Computed values

| compound | space group | system | theory | remark | result |
|---|---|---|---|---|---|
| second transition state in the aqueous cleavage of the Si-C bond of SiF3-C6H5 (a cluster model of a low-k film, as made or after a plasma) by HF2⁻ | - | 3 further explicit waters, etchant at 1 mol/L, associative path; at this point: Si-F forms and H transfer | ωB97M-V/SMD//B3LYP-D4 | - | Wiberg bond order between the central Si and the leaving C 0.70; intrinsic atomic orbital (IAO) charge on the Si center 1.92 e; charge of the departing C atom in the intrinsic atomic orbital basis -0.41 e; bond order (Wiberg) of the nascent Si–F bond 0.14 |
| bare Pt(111) | - | C atom (in C6H18HfN3; bonded to 3 H and N; one of 6 alike) of the adsorbed product of the step Hf(NMe2)4 → Hf(NMe2)3* + NMe2*, coverage 0.94 per nm² | r2SCAN ΔSCF on r2SCAN+rVV10 geometries | its lab check passed, but had no case like this; the program warned about the relaxation's electronic state; the product may have lower forms; the hole is probably overscreened in this small cell; a charge-transfer final state, so the main line may lie higher | C 1s core-level binding energy relative to E$_{F}$ (calibrated against one experimental peak) 285.63 eV |
| amorphous In-Zn mixed oxide with a molar In-to-Zn ratio of 5:1 | - | In atom (bonded to 5 O; 3.69 Å from the defect) at an O vacancy holding two H (charge 0; as two H on metals; the missing O was bonded to 3 In; nearest metals In at 2.0 Å, In at 2.3 Å, In at 2.5 Å, Zn at 2.9 Å and In at 3.4 Å) | r²SCAN | not checked against measurements; a learned potential made the glass; with the core hole its sign may differ | initial-state In 1s core-level shift (CLS) from the mean In binding energy in the defect-free film -0.25 eV; initial-state indium 1s core-electron binding energy minus that of the same atom without the defect 0.05 eV |
| ferroelectric orthorhombic hafnium dioxide | - | carbon substituting for oxygen complexed with yttrium substituting for hafnium, charge-state-specific ground-state geometry | DD-r2SCAN | not checked against measurements | relaxation volume ΔV$_{rel}$ of the -1 charge state, Fermi energy at the valence band edge 10.8 Å^3; trace of the relaxation volume tensor for q = -1, E$_{F}$ at the CBM 9.0 Å^3; strain derivative of the defect formation energy, dE_f/dε, for biaxial tension in the (001) plane, q = -1, E$_{F}$ at the VBM -106 meV/%; dE_f/dε (uniaxial stress ∥ [100], tensile ε > 0, q = -1, E$_{F}$ = E$_{VBM}$) -70 meV/% |
| clean Rh(111) | - | band of the antisymmetric N-C stretch of CH3 bonded to N (mixed with the rock of CH3 bonded to N; the lower in wavenumber of 2 such; one mode per cell) at the reacting site before the step NMe2* + H* → HNMe2 (earlier: HNMe2 dissociates at a bond to H), cell area 1.0 nm² | rev-vdW-DF2 | not checked against measurements | infrared intensity I$_{⊥}$ (per cell, field perpendicular to the surface plane) 0.0 km/mol |
| TS1 for Ga–Sb cleavage by H$_{3}$PO$_{4}$ in the GaSb cluster model GaCl$_{2}$(H$_{2}$O)-SbH$_{2}$ in aqueous solution | - | 3 further explicit waters, etchant at 1 mol/L, a path on which the metal first binds the new group; at this point: Ga-O forms, Ga-O breaks and 2 H transfers | ωB97M-V/SMD//B3LYP-D4 | - | Wiberg bond order between the central Ga and the leaving Sb 1; intrinsic atomic orbital (IAO) charge on the Ga center 0.61 e; charge of the departing Sb atom in the intrinsic atomic orbital basis 0.22 e; bond order (Wiberg) of the nascent Ga–O bond 0.16 |
| reaction 6 Al(N(CH3)2)3(g) + 1/2 [ScBr3]2(g) → Al3Sc(s) + 3 AlBr(g) + 18 CH3NCH2(g) + 9 H2(g) | - | - | CCSD(T) with measured sublimation enthalpies and rev-vdW-DF2's formation energy of the solid | - | enthalpy of reaction at 298 K 29.39 eV |
| wurtzite GaN | P63mc | P on N's site next to a vacancy of Ga, net spin 1 μB at charge 0 and 0 μB at charge -1 | r²SCAN | the same atoms are lower as another defect; it has rearranged away from the named sites; one charge would lose its carrier to a band; such energies were too low in their lab check | vertical photoionization energy for electron emission from charge state -1 1.60 eV; vertical emission energy for recombination of a valence band hole with the defect in charge state -1 0.76 eV |
| O loss from adsorbed N$_{2}$O to give N$_{2}$* and O* on Mo(110) after preadsorption of 2.3 C5H5 per nm² | - | surface cell area 1.75 nm² | harmonic transition-state theory on RPBE//rev-vdW-DF2 | - | log10 of the site-normalized backward rate constant in s⁻¹ at unit coverages, 300 °C -11.0; decadic logarithm of the reactive sticking coefficient at 300 °C in the absence of blocking by the layer 0.0 |
| N(Si)2 dangling-bond defect near the Si(001)/Si$_{3}$N$_{4}$ interface | - | z = 3.3 Å into amorphous Si$_{3}$N$_{4}$, with z = 0 at interface 2 | HSE06 | one site in one model; one charge is only metastable; this method missed its lab check | E$_{t}$ − E$_{v}$ (0/-1), Si -0.31 eV |
| gaseous BH3(NCMe) | - | name: (acetonitrile)trihydridoboron | binary-encounter-Bethe (BEB) theory on G0W0 levels//ωB97X-D3(BJ) | not checked against measurements | total electron impact ionisation cross-section at 12 eV 0.437 Å²; total electron impact ionisation cross-section at 15 eV 1.42 Å²; total electron impact ionisation cross-section at 20 eV 3.52 Å²; total electron impact ionisation cross-section at 30 eV 6.73 Å²; total electron impact ionisation cross-section at 50 eV 9.29 Å²; total electron impact ionisation cross-section at 70 eV 9.78 Å² |
| gaseous La(NH2)(NMe2)2⁻ | - | doublet, anion of: amidobis(dimethylamido)lanthanum | ωB97X-D3(BJ) | - | shortest center-to-ligand La-N distance 2.340 Å; longest centre–ligand distance r$_{max}$(La–N) 2.355 Å; smallest ∠(N–La–N) 107 °; ∠(N–La–N)_max 112 ° |
| (0001) surface of β-Si$_{3}$N$_{4}$ with NH$_{2}$ and NH coverages of 6.0 and 6.0 nm⁻² | - | surface N atom (bonded to H and Si, and to Si of the adsorbate; accepting an H bond from N, donating an H bond to N; level with the adsorbate-free surface's top heavy atom) beside the adsorbed product of the step N-SiH2(NHtBu)* + NH2 → N-SiH(NH2)(NHtBu)* + H (earlier: SiH2(NHtBu)2 binds at N-H and loses NHtBu as tBuNH2), areal coverage of 0.67 per square nanometer | HSE06 ΔSCF on r2SCAN+rVV10 geometries | its lab check passed, but had no case like this; the product may have lower forms | N 1s core-level binding energy (CLBE, from the surface's pre-adsorption vacuum level, aligned to one measured peak) 401.20 eV; ΔE$_{B}$(N 1s) relative to the substrate line 0.77 eV |
| substrate-free Hf$_{0.5}$Zr$_{0.5}$O$_{2}$ film with a thickness of 6 cation layers, cut parallel to the (100) plane of the polar Pca21 crystal | - | polar axis c, Hf and Zr in alternating planes, 1×2 cell, bare, doped with 2 Nd for Hf and 1 O vacancy per 51 Å² cell, dopants in the second cation layer at the face with the lower vacuum level before doping | LDA on r2SCAN+rVV10 geometries | not checked against measurements; the doped film is only metastable | ΔE$_{sol}$ for host + hexagonal Nd$_{2}$O$_{3}$ → Nd-doped host + monoclinic HfO$_{2}$ 0.553 eV per Nd; ΔE$_{vac}$(doped) − ΔE$_{vac}$(undoped), both taken as the originally higher-E$_{vac}$ face minus the originally lower one 0.78 eV |
| α-quartz SiO2 | P3221 | As on Si's site next to Hf on Si's site, charge 0, spin 1/2, about C1 symmetry, nucleus: O with 2 Si at 1.62 to 1.63 Å, 4.23 Å from the atom with the most spin | HSE06 | this charge is never the stable one | p-projected spin magnetization within the atom's PAW sphere 0.012 electrons |
| amorphous In-Zn mixed oxide with a molar In-to-Zn ratio of 2:1 | - | O atom (bonded to 2 In and 1 Zn at 1.96 to 2.18 Å), quenched structure 8, no defects | HSE06 on r2SCAN geometries | such values missed their lab check; a learned potential made the glass | ¹⁷O quadrupolar coupling constant C_Q -5.03 MHz |
| ZnF$_{2}$(110) facet | - | ligand transfer F* + GaCl3 → Cl* + GaFCl2, which hands Cl to a top Zn atom (originally bonded to 5 F), 1.65 nm² surface cell | r2SCAN+rVV10 | this method missed its lab check on barriers; no saddle was found | activation barrier relative to the adsorbed state 2.25 eV |
| a-InGaZnO (In:Ga:Zn = 2:3:1) | - | O atom (neighbours Ga at 1.86 Å (which has 5 O), Ga at 1.92 Å (3 O), In at 2.21 Å (6 O); 2.36 Å from the defect) at an O vacancy with one H 2.9 Å away (charge -1; as H on metal; the missing O was bonded to 1 In and 2 Ga; the metals nearest to the vacant site are Ga at 1.4 Å, Ga at 1.6 Å, In at 2.2 Å, Ga at 2.8 Å and Ga at 3.5 Å) | r²SCAN | such values missed their lab check; a learned potential made the glass; metals trap two of the electrons, and in HSE06 such forms are almost never as stable as charge +1 | ¹⁷O quadrupolar coupling constant C_Q 6.98 MHz; η$_{Q}$ 0.32 |
| HZO (HfZrO$_{4}$) | Pc | lanthanum substituting for zirconium complexed with tantalum substituting for hafnium, polar orthorhombic phase, Hf and Zr in alternate (001) planes, charge -1, spin 1/2, about C1 symmetry, nucleus: Zr with 7 O at 2.04 to 2.26 Å, 3.45 Å from the atom with the most spin | HSE06 | hardly checked against measurements for such a metal; the isotropic part lacks core polarization | Zr-91 spin-dipolar hyperfine constant A$_{dip}$ (A∥ = A$_{iso}$ + 2A_dip) -0.40 MHz |
| interstitial H in amorphous In-Sn oxide (In:Sn = 5:1) | - | 155-atom sample no. 5 | r2SCAN + transition-state theory | a learned potential made the glass; the activation energy is too high, to judge by measurements on In-Ga-Zn oxides | Arrhenius E$_{a}$ of defect diffusivity D, charge +1, 100–400 °C 1.29 eV; log D$_{0}$ (base 10, D$_{0}$ in cm²/s) from the Arrhenius relation D = D$_{0}$ exp(-E$_{a}$/kT), q = +1, 100 to 400 °C -2.3 |
| bare amorphous Al$_{2}$O$_{3}$ substrate | - | C atom (bonded to 3 H and Al, and to Al of the surface) of intact adsorbed AlMe3, areal coverage of 0.90 per square nanometer | HSE06 ΔSCF on r2SCAN+rVV10 geometries | its lab check passed, but had no case like this; one small patch, and a learned potential made the glass; at best metastable, as a reacted form is lower | C 1s core-level binding energy (CLBE, from the surface's pre-adsorption vacuum level, aligned to one measured peak) 289.97 eV |
| TiCpCl3 adsorbed on Si-terminated C54-TiSi2(111) precovered with 17.6 Ti per nm² | - | 1.36 nm² cell | RPBE//rev-vdW-DF2 | the same calculation in rev-vdW-DF2 missed its lab check on clean surfaces; the program warned about an electronic state; an adsorbed state may be short-lived; it may split as it lands; it binds differently on the clean surface | adsorption energy relative to that on the clean surface (positive = destabilized) -3.01 eV |
| titanium diboride (TiB$_{2}$) | P6/mmm | structure type AlB$_{2}$, shear plane (0001), shear direction [1$\bar{1}$00], other σ$_{ij}$ = 0 | RPBE | not checked against measurements | engineering shear strain γ at the ideal shear strength 28 % |
| rutile TiO$_{2}$ with 2 Ti replaced by Sc and 1 oxygen vacancy in a supercell of 8 formula units | - | lowest-energy arrangement considered, (101) film with in-plane lattice parameters fixed to those of RuO$_{2}$, SG P1, axes as in ideal rutile | LDA | not checked against measurements; the film keeps a shear from its dopants' order | lattice parameter along the a axis 4.582 Å; lattice parameter b 4.433 Å; lattice parameter c 3.047 Å |